Simulation summary

We ran r2SCAN+rVV10//rev-vdW-DF2 on Ir(CH2CHCHCH2)Cp adsorbed on Ir(211) precovered with 7.7 O per nm² (lateral cell area: 1.82 nm²) (remark: the same calculation in rev-vdW-DF2 missed its lab check on clean surfaces) and found that its formation energy (against Ir(CH2CHCHCH2)Cp(g)) is -3.04 eV and its change in adsorption energy from the clean surface (positive if weaker) is 2.07 eV.
When a C atom (bonded to O and 2 C) of intact adsorbed hexafluoroacetylacetone (enol) on hydroxylated w-ZnO(0001) with a bridging OH coverage of 5.6 nm⁻² (adsorbate coverage of 0.92 per nm²) is calculated with PBEsol ΔSCF on r2SCAN+rVV10 geometries (remark: not checked against measurements; the slab has an unscreened polarization field; a bond of the surface opens), the core-level C 1s binding-energy shift (relative to C bonded to O and 2 C in gaseous Hhfac, 1.23, 1.43 and 1.54 Å from its heavy neighbours) is -4.65 eV.
When an intermediate of the gas-phase ligand exchange Mo(CH2CHCH2)Cp(CO)2 + Al(CH3)3 → Mo(CH3)Cp(CO)2 + Al(CH2CHCH2)(CH3)2 (spin multiplicity 1, containing both the breaking and the forming bonds) is calculated with ωB97X-D3(BJ), the Mo-C distance (bond that the reaction breaks) is 2.39 Å, the Mo-C Mayer bond order (bond that the reaction breaks) is 0.61, the Al-C distance (bond that the reaction breaks) is 2.21 Å, the Al-C Mayer bond order (bond that the reaction breaks) is 0.41, the Mo-C distance (bond that the reaction forms) is 2.33 Å and the Mo-C Mayer bond order (bond that the reaction forms) is 0.78.
We ran r2SCAN+rVV10 on α-quartz SiO2(10-10) with 7.6 vicinal silanols per nm², after replacing 0.8 OH per nm² by Cl (1.31 nm² cell) and found that its highest occupied level of the slab's upper half (relative to vacuum) is -8.29 eV and its lowest unoccupied level of the slab's upper half (relative to vacuum) is -1.59 eV.